melt-quenched amorphous InGaZnO4 (quench rate 3 K/ps), O atom (bonded to 2 In and 1 Ga at 1.82 to 2.20 Å), defect-free, quenched sample 7
functional: r2SCAN with semicore states
remark: such values missed their lab check; a learned potential made the glass
quadrupole coupling C_Q of ¹⁷O: 5.37 MHz

amorphous multicomponent oxide with In, Ga and Zn cations in a mole ratio of 2:3:1, In atom (bonded to 6 O; 3.51 Å from the defect) at an O vacancy (charge 0; the missing O was bonded to 1 In and 2 Ga; nearest metals In at 1.4 Å, Ga at 2.0 Å, Ga at 2.5 Å, Zn at 3.5 Å and Ga at 3.5 Å)
functional: r²SCAN
remark: such values missed their lab check, which had only other elements; a learned potential made the glass
quadrupole coupling C_Q of ¹¹⁵In: 117 MHz
field-gradient asymmetry η: 0.87

the first transition state in the aqueous cleavage of the Y-O bond of Y(OH)F(H2O)-OY(OH)2(H2O) (a cluster model of Y2O3) by HF2⁻, 3 further explicit waters, etchant at 1 mol/L, a path on which the metal first binds the new group; at this point: Y-F forms
functional: B3LYP-D4/C-PCM
Y-O distance (bond to the leaving group): 2.307 Å
magnitude of the imaginary frequency: 106 cm-1
Y-F distance (forming bond): 3.009 Å
angle between the forming bond and the bond to the leaving group: 73 degrees

methylated a-SiO2 slab modeling SiOCH, bearing 2.8 Si-CH3 groups and 1.4 OH groups per nm², reaction OH* + triazole → C2H2N3* + H2O (triazole = 1,2,4-triazole), 1.45 nm² cell
functional: ωB97M-V//r2SCAN+rVV10
remark: r2SCAN+rVV10 missed its lab check on barriers; one patch of a glass that a learned potential made; the slab may have a lower form
activation barrier (from the adsorbed state): 1.41 eV
transition-state energy (relative to the separated reactants): 0.42 eV